DFT results

At the PBEsol level, PbZrO2Se (P4/mmm) (at 3 GPa) shows a change in volume of -2.700 %.
At the PBEsol level, CuZnS₂ (#156) (+3% (0001) biaxial strain) (remark: without LO-TO splitting) shows a highest zone-center phonon frequency of 319 cm⁻¹.
At the LDA (VWN) level, CrSb (#194) (using the CrAs cell parameters) shows a density of states within about 0.2 eV of the Fermi level of 0.790 states/eV per atom, a mean Fermi velocity of 2.926 10⁵ m/s, a spin polarisation near the Fermi level of 8.99 % and a largest spin moment on one atom of 1.645 μB. In experiments on unstrained CrSb (B8_1 (NiAs type), P63/mmc), the ordered moment is 2.7 μB (for Cr, given as 2S, below Neel point, neutron diffraction).
According to PBEsol, InGaCuO₄ (#160) (uniaxial strain ε = -2% along [0001]) has a lattice constant a of 3.407 Å, a lattice constant c of 24.07 Å, a density of 6.425 g/cm³, a mean distance to the nearest neighbour of 1.958 Å, a shortest distance from In to its first shell of neighbours of 2.174 Å and a longest distance from In to its first shell of neighbours of 2.245 Å.
According to PBEsol, ZrO₂ (#137) (uniaxial strain ε = -3% along [001]) has a lowest optical phonon at the zone centre (negative if imaginary) of 141.7 cm⁻¹.
According to PET-OMAD-S (machine-learned potential), GaInP2 (C2/m) has a formation energy of -0.04 eV per atom.
At the PBEsol level, ordered Cd₀.₅Zn₀.₅Te (#156) shows a formation energy of -0.36 eV per atom.
At the PBEsol level, CdZn₂Se₃ (#156) (ordered, space group P3m1, 33% unlike pairs) shows a calculated band gap of 0.85 eV.